Computed values

compound & case & theory & remark & result \\
\hline
wurtzite AlN alloyed with Mg and Zr at 8.33% and 8.33% of the cation sites, respectively & (0001) epitaxial film, biaxial strain of -3%, alloy modelled by one Al$_{40}$Mg$_4$Zr$_4$N$_{48}$ SQS, spatially uniform P reversal passing through hexagonal BN-like layers & HSE06 on r2SCAN+rVV10 geometries & not checked against measurements & switching barrier 547.9 meV per formula unit \\
polar Pca2₁ HfO$_2$ with cation-site fractions of 6.25% Y and 6.25% Ta & (001)-oriented film at -2% epitaxial strain, biaxial, one Hf$_{28}$Y$_2$Ta$_2$O$_{64}$ special quasirandom structure, uniform switching through the Pbcm phase, oxygen ions passing through the cation planes & DFT (PBEsol) & not checked against measurements & switching barrier 140.8 meV per formula unit; energy of the reversed state relative to the start, with the dopants left in place 0.0 meV per formula unit; spontaneous polarization (half the charge switched along c) 66.9 μC/cm² \\
In-doped wurtzite GaN with In on 8.33% of cation sites & (0001) film, ε$_{xx}$ = ε$_{yy}$ = +3%, single SQS cell (Ga$_{44}$In$_4$N$_{48}$), lowest unconstrained switching pathway found, 48 f.u. switched & HSE06 on r2SCAN+rVV10 geometries & not checked against measurements & switching barrier 97.1 meV per formula unit \\
wurtzite Al$_{0.67}$Sc$_{0.33}$N alloyed with Ca and Si at 8.33% and 8.33% of the cation sites, respectively & zero pressure, single Al$_{24}$Sc$_{16}$Si$_4$Ca$_4$N$_{48}$ SQS realization, uniform (no nucleation or domain walls) switching through the layered hexagonal structure & r2SCAN meta-GGA & not checked against measurements & switching barrier 124.3 meV per formula unit; energy of the reversed state relative to the start, with the dopants left in place 6.4 meV per formula unit; spontaneous polarization (half the charge switched along c) 109.0 μC/cm² \\
polar orthorhombic (Pca21) Hf0.75Zr0.25O2 with Ca on 6.25% of the cation sites and compensating vacancies on 3.12% of the O sites & stress-free, one quasi-random Hf23Zr7Ca2O62 cell, uniform polarization reversal through the tetragonal structure & DFT-LDA & not checked against measurements; the tetragonal structure is distorted & switching barrier 48.8 meV per formula unit; energy of the reversed state relative to the start, with the dopants left in place 36.8 meV per formula unit; spontaneous polarization (half the charge switched along c) 46.9 μC/cm² \\
polar o-HfO$_2$ with 6.25% of the cations replaced by Ca and 3.12% of the O sites left vacant as compensation & (001) film, 0% biaxial strain, Hf$_{30}$Ca$_2$O$_{62}$ SQS cell, homogeneous polarization switching with polar and spacer layers interchanged & DFT-LDA & not checked against measurements & switching barrier 67.8 meV per formula unit; energy of the reversed state relative to the start, with the dopants left in place 47.7 meV per formula unit; spontaneous polarization (half the charge switched along c) 49.4 μC/cm² \\
Ca-doped wurtzite ZnS with Ca on 33.3% of cation sites & zero pressure, single Zn$_{32}$Ca$_{16}$S$_{48}$ SQS realization, uniform (no nucleation or domain walls) switching through the layered hexagonal structure & DFT (PBEsol) & not checked against measurements & switching barrier 143.2 meV per formula unit; energy of the reversed state relative to the start, with the dopants left in place 2.2 meV per formula unit; spontaneous polarization (half the charge switched along c) 50.7 μC/cm² \\
polar o-HfO$_2$ with 12.5% of the cations replaced by Y and 3.12% of the O sites left vacant as compensation & (111)-oriented film at +2% epitaxial strain, biaxial, one Hf$_{28}$Y$_4$O$_{62}$ special quasirandom structure, uniform switching through the Pbcm phase, oxygen ions passing through the cation planes & HSE06 on r2SCAN+rVV10 geometries & not checked against measurements & switching barrier 218.6 meV per formula unit \\
aluminum- and gadolinium-doped Pca2_1 Hf$_{0.5}$Zr$_{0.5}$O$_2$ with the two dopants on 3.12% and 3.12% of the cation sites respectively and 1.56% of the O sites vacant for charge compensation & 0 GPa, one Hf$_{15}$Zr$_{15}$AlGdO$_{63}$ quasirandom supercell, spatially uniform +P to −P switching, cross-plane oxygen motion through Pbcm & r2SCAN meta-GGA & not checked against measurements & switching barrier 145.4 meV per formula unit; energy of the reversed state relative to the start, with the dopants left in place -0.3 meV per formula unit; spontaneous polarization (half the charge switched along c) 71.6 μC/cm² \\
polar o-Hf$_{0.5}$Zr$_{0.5}$O$_2$ with 3.12% of the cations replaced by Mg and 1.56% of the O sites left vacant as compensation & (001) film, +1% biaxial strain, Zr$_{16}$Hf$_{15}$MgO$_{63}$ SQS cell, homogeneous polarization switching with polar and spacer layers interchanged & DFT (PBEsol) & not checked against measurements & switching barrier 33.6 meV per formula unit; energy of the reversed state relative to the start, with the dopants left in place 14.7 meV per formula unit; spontaneous polarization (half the charge switched along c) 47.4 μC/cm² \\
polar o-Hf$_{0.25}$Zr$_{0.75}$O$_2$ with 6.25% of the cations replaced by Ba and 3.12% of the O sites left vacant as compensation & zero stress, one Zr$_{23}$Hf$_7$Ba$_2$O$_{62}$ SQS supercell, best unconstrained minimum-energy path found for switching 32 f.u. & DFT (PBEsol) & not checked against measurements & switching barrier 24.1 meV per formula unit \\
non-centrosymmetric orthorhombic Pca21 ZrO$_2$ co-substituted with N on 1.56% of the anion positions and F on 1.56% of the anion positions & stress: 0, cell: Zr$_{32}$O$_{62}$NF, polarization reversal path: lowest found without constraints, formula units switched: 32 & r2SCAN+rVV10 & not checked against measurements; its saddle is one of uniform reversal & switching barrier 41.4 meV per formula unit \\